## single F atom inserted into amorphous Ta2N, in one cell, at the highest saddle of the easiest endless path, with nearby atoms Ta 2.03, Ta 2.08, Ta 2.27, N 2.31 Å away, without zero-point energy
PBEsol on rescaled r2SCAN geometries results
remark: not checked against measurements; a cell of the glass isn't fully settled; for H in metallic glasses such barriers are mostly above the measured ones; a learned potential made the glass
activation energy of permeability (per atom, from F2 gas): -0.81 eV

## amorphous multicomponent oxide with In, Ga and Zn cations in a mole ratio of 2:2:1, O atom (bonded to 3 In and 1 Zn; to 3 In without the defect; 3.26 Å from the defect) at interstitial H (charge +1; as a hydroxyl; nearest metals In at 2.4 Å, In at 2.6 Å, Ga at 2.7 Å, In at 3.1 Å and In at 3.3 Å)
LAK on r2SCAN geometries results
remark: such values missed their lab check; a learned potential made the glass; includes a lasting rearrangement of the glass
C_Q (e²qQ/h) of ¹⁷O: -2.48 MHz

## gas-phase reaction GeCl4 + H2S → GeCl3(SH) + HCl
ωB97M(2)//PBE0-D3(BJ) results
remark: not checked against measurements
reaction enthalpy at 298 K: 14.0 kJ mol⁻¹

## amorphous In-Zn oxide (In:Zn = 1:3), O atom (bonded to 1 In and 3 Zn; to 2 In and 2 Zn without the defect; 3.49 Å from the defect) at interstitial H (charge +1; as a hydroxyl; nearest metals Zn at 2.3 Å, In at 2.5 Å, Zn at 2.7 Å, Zn at 2.7 Å and Zn at 2.8 Å)
HSE06 on r2SCAN geometries results
remark: such values missed their lab check; a learned potential made the glass; includes a lasting rearrangement of the glass
C_Q (e²qQ/h) of ¹⁷O: 3.47 MHz

## freestanding anatase-phase (I41/amd) TiO2 nanosheet with (100) faces and 8 cation layers, 2×1 slab, coverage of 10 H2O per 72 Å² on each face
r2SCAN+rVV10 results
remark: not checked against measurements
out-of-plane distance between metal-ion layers 1 and 2, numbered from each free surface and averaged over the two: 1.873 angstrom
out-of-plane distance between metal-ion layers 2 and 3, numbered from each free surface and averaged over the two: 1.910 angstrom
out-of-plane distance between metal-ion layers 3 and 4, numbered from each free surface and averaged over the two: 1.874 angstrom
out-of-plane distance between metal-ion layers 4 and 5, numbered from each free surface and averaged over the two: 1.901 angstrom

## α-cristobalite SiO2(101) with 4.9 Si-H per nm², reaction SiMe3(NMe2) → SiMe3* + NMe2* (opening one of the surface's Si-O bonds; SiMe3(NMe2) = (dimethylamino)trimethylsilane), 1.63 nm² cell
optB88-vdW//r2SCAN+rVV10 results
remark: not checked against measurements
adsorbed-product state energy with respect to the isolated reactants: 0.70 eV

## a free-standing (101) film of 4 cation layers cut from polar orthorhombic (Pca21) HfO2, polar axis c, with 1 × (F⁻ added on the positive face and O replaced by F on the negative face) per 36 Å² cell
r2SCAN+rVV10 results
remark: not checked against measurements
average nearest-neighbour bond length in cation plane 1 starting from the polarisation's positive face: 2.048 angstrom
average nearest-neighbour bond length in cation plane 2 starting from the polarisation's positive face: 2.135 angstrom
average nearest-neighbour bond length in cation plane 3 starting from the polarisation's positive face: 2.133 angstrom
average nearest-neighbour bond length in cation plane 4 starting from the polarisation's positive face: 2.045 angstrom

## complex of Co(SiH3)(CO)3 with SiH3CH2CHCH2 resulting from gas-phase silyl group transfer between Co(CH2CHCH2)(CO)3 and Si2H6, calculated as a singlet
ωB97X-D3(BJ) results
ΔS with respect to the free reactants at 298 K and 1 bar: -172.5 J/(mol K)
C–Si distance for the extra bond between the two reactants: 2.62 angstrom
C–Si Mayer BO (additional inter-reactant bond): 0.13
Hirshfeld charge of the first reactant fragment: -0.02 e

## AlMe3 adsorbed on bare Ge(111), with adatoms and rest atoms (2×2), associative (non-dissociative) adsorption at 0.60 nm⁻²
ωB97M-V//r2SCAN+rVV10 results
remark: the same calculation in r2SCAN+rVV10 missed its lab check; counts from the monomer, though the vapour can be largely dimers; at best metastable, as a reacted form is lower in r2SCAN+rVV10
adsorption energy E_ads (negative = exothermic): -0.98 eV

## MnP-type nickel monosilicide, Ni-vacancy-assisted migration of Ni-site Zn, path: the lowest for long-range travel along one line
r2SCAN results
remark: a rival form or path lies close; not checked against measurements
activation volume for migration (positive when the barrier increases with pressure): 9.2 Å³
strain derivative of the migration barrier for biaxial strain in the (001) plane (tensile positive): 94 meV/%
strain derivative of the migration barrier for uniaxial stress along [100] (tensile strain positive): -44 meV/%

## tetragonal (P42/nmc) HfO2 co-doped with 6.25 at.% Al and 6.25 at.% Nb (cation basis), Hf28Al2Nb2O64 SQS supercell, one configuration, matched to the polar phase's (001) plane at -2% biaxial strain, own lowest-energy orientation
r2SCAN results
remark: not checked against measurements; the tetragonal cell is distorted, and is tetragonal only on average
mean optical dielectric constant: 4.67

## amorphous multicomponent oxide with In, Ga and Zn cations in a mole ratio of 3:1:2, In atom (bonded to 4 O; to 5 O without the defect; 2.14 Å from the defect) at an O vacancy (charge 0; the missing O was bonded to 4 In; nearest metals In at 1.7 Å, In at 2.1 Å, In at 2.2 Å, In at 2.4 Å and Ga at 3.4 Å)
r2SCAN results
remark: such values missed their lab check, which had only other elements; a learned potential made the glass; includes a lasting rearrangement of the glass
C_Q (e²qQ/h) of ¹¹⁵In: 191 MHz
EFG asymmetry parameter η: 0.80